DFT results

Compound & Space group & Case & Method & Remark & Result \\
\hline
NbZr₂HfO₈ & #115 & +1.5% biaxial strain parallel to (001), zero out-of-plane strain & GGA-PBE & - & strain energy E_s 8.339 meV/atom; direction-averaged in-plane stress σ_ip (positive for tension) 8.104 GPa \\
CuNdLaO₄ & #107 & [110] axis strained by -2.4%, remaining dimensions unchanged & GGA-PBE & doubtful & DOS within ~0.2 eV of E_F 0.497 states/eV per atom; spin polarization ratio near the Fermi energy 83.67 %; strain energy E_s -4.238 meV/atom \\
ZrHf₂S₃Se₃ & - & ultrathin sheet, uniaxially strained by +2% along a shortest lattice vector, transverse dimensions unchanged & GGA-PBE & - & calculated band-gap energy 0.75 eV \\
PbRbCsCl₆ & #216 & - & SevenNet-0 (machine-learned potential) & - & polycrystalline longitudinal sound velocity 1.885 km/s; speed of sound (shear waves, polycrystal) 0.923 km/s; Debye temperature (elastic) 95.13 K \\